| Crystal | Symmetry | System | Method | Remark | Result |
|---|---|---|---|---|---|
| gaseous NiH(iPr-amd) | - | name: (N,N'-diisopropylacetamidinato)hydridonickel | binary-encounter-Bethe (BEB) theory on Hartree-Fock orbitals with an ωB97M-V threshold | not checked against measurements; its ionization threshold is unsure | total electron ionization (EI) cross-section maximum 26.7 Å²; electron energy at the ionization cross section maximum 80 eV |
| wurtzite GaN | P63mc | Be on Ga's site next to Mg on Ga's site, net spin 1 μB at charge +1 and 0 μB at charge 0 | HISS | one charge is never the lowest (negative U); the spin is unsure; such values missed their lab check | relaxation energy in charge state +1, from the equilibrium geometry of charge state 0 1.24 eV; Huang–Rhys factor S for relaxation in charge state +1 from the geometry of charge state 0 22; effective phonon energy ħΩ in charge state +1, along the +1/0 configuration coordinate 53 meV; relaxation energy in charge state 0, from the equilibrium geometry of charge state +1 1.27 eV; Huang–Rhys factor S for relaxation in charge state 0 from the geometry of charge state +1 26; effective phonon energy ħΩ in charge state 0, along the +1/0 configuration coordinate 47 meV |
| Rh_4 on clean monoclinic WO3(001) | - | lowest-energy structure found, unreacted with the surface | HSE06+D3(BJ)//r²SCAN+rVV10 | the same calculation in r2SCAN+rVV10 missed its lab check; the program warned about an electronic state | energy per atom to break the cluster up completely into isolated adatoms on the surface 0.11 eV; cluster binding energy per atom with respect to atoms in vacuum (> 0 if bound) 2.87 eV; binding energy relative to separate adsorbed clusters of 2 and 2 atoms (positive if bound) 1.30 eV |
| H interstitial near the interface of SiO2 on both c-plane faces of 4H-SiC (model no. 3) | - | SiO2/4H-SiC(0001) Si-face interface 1, 5.0 Å into the amorphous SiO2, neighbours 1 O at q = +1 and 1 Si at q = -1 | hybrid DFT (HSE06) | one site in one model; a metastable level; this method missed its lab check; includes rebonding | ΔQ between the relaxed geometries of charge states +1 and 0 3.6 amu^½ Å |
| short-circuited Mo(110)/ZrO2(001)/Mo(110) capacitor with a polar Pca2_1 film | - | single-domain, abrupt, 8 cation planes, bcc Mo strained to the film, polarization zero at cubic fluorite, top interface: 1/2 O out and 1/2 N in per outermost cation, polarization pointing at the top interface | RPBE on r²SCAN+rVV10 geometries | not checked against measurements; includes any change in the interface's reconstruction | energy change from the stoichiometric interface (relative to O2 and N2 at 0 K, uncorrected) 2.13 eV per O replaced |
| hydroxylated monoclinic HfO2(-111) with 2.3 terminal and 2.3 bridging OH per nm² | - | ordered monolayer of the aminosilane C12H29NSi (O-H* + R-SiMe2(NMe2) → O-SiMe2R* + HNMe2, R = octyl), grafting density 2.29 molecules/nm², 1 per simulation cell | rev-vdW-DF2 | not checked against measurements | ΔE_rxn per molecule (vs uncoated surface + gas, negative if favourable) -1.48 eV; areal reaction energy ΔE/A (uncoated surface and gas as reference, ΔE < 0 favorable) -3.4 eV/nm² |
| α-cristobalite SiO2(101) with 4.9 single silanols per nm² | - | band of the O-H stretch of hydrogen-bonded OH bonded to Si (mixed with the O-H stretch of weakly hydrogen-bonded OH bonded to Hf and Si; the lower in wavenumber of 2 such; one mode per cell) at the reacting site after the step O-HfCl3* + HCOOH → O-HfCl2(O2CH)* + HCl (earlier: HfCl4 binds at O-H and loses Cl as HCl), 1.6 nm² cell | rev-vdW-DF2 | the product may have lower forms | mean bond distance of the stretching bonds 0.983 Å |
| gaseous GaMe3(py) | - | name: trimethyl(pyridine)gallium | ωB97M-V//ωB97X-D3(BJ) | - | C 2p AO contribution to the ionized MO (vertical ionization) 76 %; Ga 4p AO contribution to the ionized MO (vertical ionization) 10 %; H 1s AO contribution to the ionized MO (vertical ionization) 6 %; C 2s AO contribution to the ionized MO (vertical ionization) 5 %; RMS radius of the orbital vacated by vertical ionization 2.0 Å |
| pristine Ta(110) | - | ordered monolayer of the carboxylic acid C19H38O2 (R-COOH → RCOO* + ½ H2, R = octadecyl) | optB88-vdW on rev-vdW-DF2 geometries | this kind of calculation missed its lab check; at one density or more, a carboxylate has bent over, and binds through its carbon too | surface coverage that minimizes the energy per molecule (out of 3.72, 4.35 and 5.21) 3.72 molecules/nm² |
| dissociation of adsorbed N2H4 into adsorbed NH2NH and H on Cl-precovered Mo(321) (7.2 Cl atoms per nm²) | - | 1.11 nm² surface supercell | harmonic transition-state theory on optB88-vdW//rev-vdW-DF2 | the same calculation in rev-vdW-DF2 missed its lab check on clean surfaces' barriers | log10(k1/s⁻¹), forward step, T = 200 °C 6.4; log10(k1/s⁻¹), forward step, T = 300 °C 7.6; log10(k1/s⁻¹), forward step, T = 400 °C 8.4; log10 of the reverse rate constant in s⁻¹ at 300 °C, per site at unit coverages 2.9 |
| Ru(0001), with a quarter layer of O in hcp hollows (2×2) | - | F atom (bonded to Si; one of 2 alike) of intact adsorbed SiF2, coverage 0.99 per nm² | RPBE ΔSCF on r²SCAN+rVV10 geometries | not checked against measurements; a bond of the surface opens | F 1s binding energy shift relative to F bonded to Si in gas-phase SiF2 (work function of the adsorbate-free surface added) -2.93 eV |
| reaction NiCp(NO)(g) + HCHO(g) → Ni(s) + 5/2 C2H2(g) + CO(g) + H2(g) + NO(g) | - | - | ωB97M(2) with measured sublimation enthalpies | the same calculation in ωB97M-V missed its lab check | ΔHr at 298 K 5.94 eV |
| WS2 | - | recoiling S atom, 2H stacking, 3 W nearest neighbours, 0 K, 150-atom cell with r2SCAN+rVV10 lattice parameters, initial velocity roughly 3° from [0001], at 47° to a bond, line of flight passing 0.2 Å from the S atom 3.1 Å ahead | r²SCAN molecular dynamics | may be off, as a trajectory didn't conserve energy well | max. KE of any other atom (E_PKA = 35.7 eV) 18.9 eV |
| amorphous InGaO_x (In/Ga = 1/5) | - | O atom (bonded to 2 In and 2 Ga; to 1 In and 2 Ga without the defect; 2.43 Å from the defect) at interstitial H (charge -1; as H on metal; nearest metals Ga at 1.6 Å, Ga at 2.3 Å, Ga at 2.4 Å, Ga at 2.8 Å and Ga at 3.0 Å) | LAK on r²SCAN geometries | such values missed their lab check; a learned potential made the glass; usually not the lowest form at this charge; the sign means little, as η is near 1 | ¹⁷O quadrupolar coupling constant C_Q -1.92 MHz |
| F-terminated Ge(100)-(2×1), one F per dimer atom | - | etch step (*Ge)2(*GeF)GeF + Br(g) → (*Ge)2GeBrF + *GeF• (Br• breaking the Ge-Ge dimer bond), surface unit cell of 1.28 nm² | HSE06-D3(BJ)//r²SCAN+rVV10 with a ωB97M-V cluster correction | not checked against measurements; without the halogen atom's spin-orbit coupling | reaction energy ΔEr from the isolated reactants to the product -1.95 eV |
| amorphous Ga2O3 | - | O atom (neighbours Ga at 1.88 Å (which has 4 O), Ga at 1.90 Å (4 O), Ga at 1.94 Å (4 O); 2.56 Å from the defect) at an O vacancy (charge 0; the missing O was bonded to 3 Ga; nearest metals Ga at 1.4 Å, Ga at 1.8 Å, Ga at 2.2 Å, Ga at 2.8 Å and Ga at 3.0 Å), 1 eV broadening, energy scale calibrated to ZnO's measured peak | LAK with a full core hole on r²SCAN geometries | such values missed their lab check; a learned potential made the glass | X-ray absorption onset E_onset at the O K edge (0.25 Mb criterion) 532.78 eV; intensity-weighted mean energy of the O K-edge absorption (528–548 eV) 538.77 eV; location of the 1st of 4 maxima in the O K-edge absorption cross-section 534.5 eV; energy of the 2nd of 4 peaks in the O K-edge XANES 537.8 eV; oxygen K-edge NEXAFS peak position (3rd peak out of 4) 539.2 eV; photon energy of the 4th of 4 absorption maxima at the oxygen K edge 542.6 eV |
| alpha-Al2O3 | R-3c | nearest-neighbor V_O–Hf_Al pair, charge -2, spin 1/2, about C1 symmetry, nucleus: Hf with 5 O at 2.10 to 2.33 Å, part of the defect and with the most spin | r²SCAN on HSE06 geometries | - | atomic spin population (Voronoi partitioning) 0.434 electrons |
| hydroxylated (-111) face of monoclinic-phase ZrO2 bearing 4.5 bridging OH groups per square nanometer | - | Co atom (in C12H10Co2O6; bonded to 4 C and Co, and to O of the surface) of reacted dicobalt hexacarbonyl tert-butylacetylene (rearranged), surface concentration Γ = 0.75 nm⁻² | r²SCAN+rVV10 | other products may be lower | Co-C bond length (min) 1.74 Å; d_max(Co–C) 1.94 Å; internuclear distance of the cobalt-cobalt bond 2.43 Å; adsorbate–substrate bond distance d(Co–O) 2.02 Å; height h above the top non-H atom of the adsorbate-free slab 1.7 Å |
| Sn on B's site beside O on N's site in free-standing monolayer h-BN | - | - | hybrid DFT (HSE06) | such sites, shapes and spins missed their lab check | Sn–N bond length to the nearest neighbor (q = 0) 2.07 Å; Bader charge on Sn (q = 0) 1.26 e; O–B bond length to the nearest neighbor (q = 0) 1.41 Å; Bader charge on O (q = 0) -1.62 e; total spin moment, charge state -1 1 μ_B; Sn–N bond length to the nearest neighbor (q = -1) 2.15 Å |
| In vacancy near the interface of Al2O3 on cation-terminated In0.5Ga0.5As(001) | - | 3.3 Å into the In0.5Ga0.5As from interface 2, the lower cation-terminated (001) face of In0.5Ga0.5As against Al2O3, at a site bonded to 4 As | hybrid DFT (HSE06) | one site in one model; the defect moves or rebonds away from this site | net spin moment of the cell at charge +2 1 μ_B; d_min(As–As) across the vacancy, q = +2 2.49 Å; Hirshfeld spin population of the most spin-polarized atom, As, charge state +2 0.26 μ_B |
| amorphous InGaZnO4 with an amorphous SiO2 overlayer | - | Si atom (bonded to 4 O at 1.59 to 1.65 Å; 2.5 Å from the defect's centre; 2.6 Å into the amorphous SiO2 from the interface) at interstitial O (charge 0; 1.6 Å into the amorphous SiO2 from the interface) in a stack | HSE06 ΔSCF | atoms' shifts narrowly missed their lab check; one small model of the interface; the frozen core made Si's shifts 12% too large in test molecules | Si 2p binding energy shift with respect to the same atom without the defect -0.30 eV |
| elementary step cyclo[CH(SiCl2)CHCHCHCH]_ads → cyclo[CH(SiCl)CHCHCHCH]_ads + Cl_ads at the Si-terminated Mo5Si3(110) surface | - | - | rev-vdW-DF2 | this method missed its lab check; the barrier may be too low, as DFT didn't follow the whole path | activation barrier relative to the adsorbed reactant 0.42 eV |
| amorphous InGaO_x (In/Ga = 2/1) | - | In atom (bonded to 5 O; 3.63 Å from the defect) at interstitial H (charge -1; as H on metal; nearest metals In at 1.8 Å, In at 2.0 Å, Ga at 2.7 Å, In at 3.5 Å and In at 3.6 Å) | LAK on r²SCAN geometries | such values missed their lab check, which had only other elements; a learned potential made the glass; usually not the lowest form at this charge; includes a lasting rearrangement of the glass; the sign means little, as η is near 1 | indium-115 quadrupolar coupling C_Q 262 MHz |
| Si–Sb bond cleavage in SiH2(OH)–SbH2 (cluster model of Sb-doped Si) by aqueous NH2O⁻ | - | 3 extra explicit H2O, [etchant] = 1 M, associative pathway | ωB97M-V/C-PCM//B3LYP-D4 | this method missed its lab check | largest free energy barrier at 25 °C measured from the reactants or any preceding minimum 39.4 kJ/mol; base-10 logarithm of the per-bond Eyring rate in s⁻¹ at 25 °C and an etchant concentration of 1 mol L⁻¹ 5.9 |
| rutile SnO2 | P42/mnm | S on O's site, neutral, 1e20 defects/cm³ | PBEsol (partly with r²SCAN force constants) + T-matrix and Boltzmann transport | the same calculation in r2SCAN missed its lab check | defect contribution to the mean phonon scattering rate at 1.5 THz 0.97 ns⁻¹; defect contribution to the mean phonon scattering rate at 2 THz 4.4 ns⁻¹; defect contribution to the mean phonon scattering rate at 3 THz 65 ns⁻¹; defect contribution to the mean phonon scattering rate at 4 THz 57 ns⁻¹; defect contribution to the mean phonon scattering rate at 6 THz 67 ns⁻¹; defect contribution to the mean phonon scattering rate at 8 THz 75 ns⁻¹ |
| NiAl | Pm-3m | Cd migration by the vacancy mechanism, on Ni's site, paired with a vacancy of Ni | optB86b-vdW on r²SCAN geometries | not checked against measurements; an upper bound; activation energies built on it missed their lab check | migration energy for three-dimensional diffusion 2.49 eV; highest saddle-point energy for solute jumps, relative to the most stable solute–vacancy pair 1.18 eV |
| Si-O bond breaking by H2PO4⁻(aq) in SiO2 modeled as a Si(OSiH3)(OH)2-OH cluster | - | 3 extra explicit H2O, [etchant] = 1 M, associative pathway | ωB97M-V/SMD//B3LYP-D4 | this method missed its lab check | ΔEel(separated reactants → product complex) -64.4 kJ/mol |
| Al(CH3)3 adsorbed on a Rh(111) slab already carrying 2.5 Me-amd per nm² | - | 1.57 nm² cell, Me-amd: N,N'-dimethylacetamidinate | RPBE//rev-vdW-DF2 | the same calculation in rev-vdW-DF2 missed its lab check on clean surfaces; an adsorbed state may be short-lived | adsorption energy E_ads (negative = bound) 0.87 eV |
| amorphous Al2O3 on amorphous SiO2 | - | O atom (bonded to 3 Al at 1.78 to 1.83 Å; 2.5 Å from the defect's centre; 0.6 Å into the amorphous Al2O3 from the interface) at interstitial H (charge -1; 1.4 Å into the amorphous SiO2 from the interface) in a stack | HSE06 ΔSCF | atoms' shifts narrowly missed their lab check; one small model of the interface | oxygen 1s binding energy minus its average over the interior of the amorphous Al2O3 lacking the defect -0.13 eV |
| H-covered In0.5Ga0.5P(001) 2×2 surface | - | band of the P-Zn stretch of Zn bonded to C and P (mixed with the motion of the slab's own bonds; one mode per cell) at the reacting site after the step Zn(CH3)2(g) + H* → ZnCH3* + CH4(g) (at a surface P atom; with one H on each dimer), 1.3 nm² supercell | DFT-PBEsol | not checked against measurements; the product may have lower forms; rough, from few k-points | in-plane IR intensity per cell (x + y) 56 km/mol |
| hydroxylated anatase TiO2(001), with 4.7 terminal OH per nm² | - | surface Ti atom (bonded to 5 O, and to F of the adsorbate; 1.7 Å below the adsorbate-free surface's top heavy atom; one of 2 alike) beside intact adsorbed SiF4, coverage 0.78 per nm² | PBEsol ΔSCF on r²SCAN+rVV10 geometries | its lab check passed, but had no case like this; the real surface's full reconstruction is left out; its calibration, in a metal, may not carry over; less sure for a transition metal in a compound | Ti 2p3/2 BE (vs. E_vac of the adsorbate-free surface, one-point calibration to experiment) 463.15 eV |
| wurtzite GaN alloyed with Ca and Zr at 8.33% and 8.33% of the cation sites, respectively | - | (0001)-oriented film at 0% epitaxial strain, biaxial, one Ga40Ca4Zr4N48 special quasirandom structure, uniform switching through the hexagonal layered (h-BN-type) phase | DFT-PBEsol | the same calculation in r2SCAN+rVV10 missed its lab check; real films switch at far lower fields | homogeneous-switching coercive field from the path's steepest slope, forward 32.9 MV/cm; intrinsic coercive field from max. dE/dP along the path, backward switching 32.0 MV/cm |